r2SCAN meta-GGA gives BaCu$_{2}$Ge [P6$_{3}$/mmc] a formation enthalpy of -0.28 eV/atom.